Calculated properties

## C3Si2Ti [P3m1, no. 156], +0.5% (10-10) biaxial strain
GGA-PBEsol results
lowest zone-center optical phonon frequency (negative if imaginary): 128.1 cm^-1
Tr(κ_L)/3 at 300 K: 121.3 W/mK
lattice thermal conductivity κ_⊥ (normal to c) at 300 K: 153.8 W/mK
c-axis component of the lattice thermal conductivity tensor at 300 K: 56.48 W/mK
average lattice thermal conductivity of the isotopically pure crystal at 300 K: 137.0 W/mK